Computed values

Q: What does r²SCAN + SOC give for BeZnS2 [P-4m2]?
A: The spin splitting of the valence band is 0.00 meV and the energy separation of the spin-split conduction bands is 0.00 meV.

Q: What does r²SCAN shifted to the HSE06 gap + SOC give for YbFr2I4 [I4/mmm]?
A: The refractive index n (λ → ∞) is 1.78, the high-frequency dielectric constant is 3.17, the refractive index at 589 nm is 1.85, the zero-frequency electronic birefringence Δn(0) is 0.025, the Δn at 589 nm is 0.058 and the direct absorption onset at α = 1 μm⁻¹ is 2.50 eV.

Task: estimate the r²SCAN result for Ga4CuIr5 [P4/mmm].
Answer: mean Bader atomic volume of iridium 17.6 Å3, mean Bader atomic volume of copper 9.8 Å3 and mean Bader atomic volume of gallium 9.6 Å3

Q: What does r²SCAN + SOC give for SrCaPo2 [R-3m]?
A: The spin splitting of the valence band is 0.00 meV, the valence-band linear Rashba/Dresselhaus spin-splitting coefficient is 0.00 eV Å, the energy separation of the spin-split conduction bands is 0.00 meV and the conduction-band spin-splitting coefficient α is 0.00 eV Å.